Task: estimate the r²SCAN result for GeSi₂O₆ in C2 (uniaxially strained by +0.75% along [001]).
Answer: electron effective mass 0.53 electron masses

Q: What does optB88-vdW give for HfSnS₄ in P-3m1 (under uniaxial strain of +1.6% in the [11-20] direction, other dimensions fixed)?
A: The electron effective mass is 0.48 electron masses.

Q: What does GGA-PBEsol give for NaLiVNbS₆ in R3 (remark: doubtful)?
A: The electron effective mass is 1.67 electron masses.

Q: What does GGA-PBE give for NaSnP in P6₃mc (biaxially strained by +3% in the (10-10) plane, cell otherwise fixed)?
A: The electron effective mass is 0.28 electron masses.

Task: estimate the GGA-PBEsol result for In2GaYN4 in Pm.
Answer: electron effective mass 0.12 electron masses

Q: What does GLLB-SC give for příbramite (CuSbSe₂) ((001) biaxial strain, ε = -1.5%)?
A: The electron effective mass is 0.48 electron masses.

Task: estimate the WC result for TiZrS4 in P3m1 (+1.5% uniaxial strain along [11-20]) (remark: doubtful: the gap is so narrow that the bands may be inverted).
Answer: electron effective mass 0.99 electron masses

Task: estimate the r2SCAN+D4 result for calcite CaCO₃ ((0001) biaxial strain, ε = -0.8%).
Answer: electron effective mass 1.87 electron masses

Task: estimate the r²SCAN result for Ge2SSe3 in C2 (-2.4% biaxial strain in the (001) plane).
Answer: electron effective mass 0.73 electron masses

Task: estimate the GGA-PBEsol result for Ge3C5 in P-43m.
Answer: electron effective mass 0.35 electron masses

Task: estimate the GGA-PBE result for Sn₂SiGeO₈ in Immm ((001) biaxial strain, ε = -1.5%).
Answer: electron effective mass 0.25 electron masses

Q: What does GLLB-SC give for Tl₃AsSe₃ in R3m?
A: The electron effective mass is 0.37 electron masses.

Q: What does PBEsol+U give for TiO₂ in Pnma (remark: doubtful: the result may have an error that comes from the set-up or the analysis)?
A: The electron effective mass is 4.49 electron masses.
In the lab, TiO2 (anatase, I41/amd) shows an electron mass of 1 m_e (approximate).

Q: What does r²SCAN give for Sr₂ZrSnO₆ in I4/m?
A: The electron effective mass is 0.53 electron masses.

Task: estimate the revTPSS result for cubic CaTiO₃ in Pm-3m.
Answer: electron effective mass 0.55 electron masses

Q: What does PBE+D3(BJ) give for WMoSe₂Te₂ in P-6m2?
A: The electron effective mass is 0.70 electron masses.